Calculations on an isolated pair of neutral P and Lu atoms (lowest electronic state found, relative to the separate atoms) with scalar-relativistic LDA (remark: not checked against measurements) yield a two-body interaction energy at 0.25 Å separation of 9958.6 eV, a two-body interaction energy at 0.3 Å separation of 6306.2 eV, a two-body interaction energy at 0.35 Å separation of 4203.5 eV, a two-body interaction energy at 0.4 Å separation of 2917.7 eV, a two-body interaction energy at 0.45 Å separation of 2075.7 eV and a two-body interaction energy at 0.5 Å separation of 1496.1 eV.
With scalar-relativistic PBE0, we obtain for an isolated neutral H–He atom pair (lowest-energy electronic solution found, vs. two non-interacting atoms) (remark: not checked against measurements) a two-body interaction energy at 2 Å separation of 0.091 eV and a two-body interaction energy at 2.2 Å separation of 0.046 eV.
Calculations on an isolated pair of neutral Li and O atoms (lowest electronic state found, relative to the separate atoms) with scalar-relativistic CCSD(T) (remark: not checked against measurements) yield a two-body interaction energy at 0.25 Å separation of 397.2 eV, a two-body interaction energy at 0.3 Å separation of 259.9 eV, a two-body interaction energy at 0.35 Å separation of 175.9 eV, a two-body interaction energy at 0.4 Å separation of 123.0 eV, a two-body interaction energy at 0.45 Å separation of 88.79 eV and a two-body interaction energy at 0.5 Å separation of 66.22 eV.
With scalar-relativistic ωB97M-V, we obtain for an isolated neutral Li–Zn atom pair (lowest-energy electronic solution found, vs. two non-interacting atoms) (remark: not checked against measurements) a two-body interaction energy at 0.07 Å separation of 10997.2 eV, a two-body interaction energy at 0.1 Å separation of 6443.8 eV, a two-body interaction energy at 0.125 Å separation of 4500.2 eV, a two-body interaction energy at 0.15 Å separation of 3284.7 eV, a two-body interaction energy at 0.2 Å separation of 1884.2 eV and a two-body interaction energy at 0.25 Å separation of 1155.7 eV.
Calculations on an isolated pair of neutral Mn and Hf atoms (lowest electronic state found, relative to the separate atoms) with scalar-relativistic PBE0 (remark: not checked against measurements; lacks spin-orbit coupling, which matters here) yield a two-body interaction energy at 1 Å separation of 118.9 eV, a two-body interaction energy at 1.1 Å separation of 69.68 eV, a two-body interaction energy at 1.2 Å separation of 40.49 eV, a two-body interaction energy at 1.3 Å separation of 23.03 eV, a two-body interaction energy at 1.4 Å separation of 12.81 eV and a two-body interaction energy at 1.5 Å separation of 7.097 eV.
Calculations on an isolated neutral Cd–Hg atom pair (lowest-energy electronic solution found, vs. two non-interacting atoms) with scalar-relativistic ωB97M-V (remark: not checked against measurements) yield a two-body interaction energy at 1.5 Å separation of 41.62 eV, a two-body interaction energy at 1.6 Å separation of 27.60 eV, a two-body interaction energy at 1.8 Å separation of 12.23 eV, a two-body interaction energy at 2 Å separation of 5.467 eV, a two-body interaction energy at 2.2 Å separation of 2.458 eV and a two-body interaction energy at 2.4 Å separation of 1.100 eV.
With scalar-relativistic ωB97M-V, we obtain for an isolated neutral Li–Na atom pair (lowest-energy electronic solution found, vs. two non-interacting atoms) (remark: not checked against measurements) a two-body interaction energy at 2 Å separation of -0.017 eV, a two-body interaction energy at 2.2 Å separation of -0.440 eV and a two-body interaction energy at 2.4 Å separation of -0.695 eV.
With scalar-relativistic Hartree-Fock, we obtain for an isolated neutral Li–Os atom pair (lowest-energy electronic solution found, vs. two non-interacting atoms) (remark: not checked against measurements) a two-body interaction energy at 0.125 Å separation of 9476.5 eV, a two-body interaction energy at 0.15 Å separation of 6741.4 eV, a two-body interaction energy at 0.2 Å separation of 3719.0 eV, a two-body interaction energy at 0.25 Å separation of 2261.5 eV, a two-body interaction energy at 0.3 Å separation of 1481.1 eV and a two-body interaction energy at 0.35 Å separation of 1015.0 eV.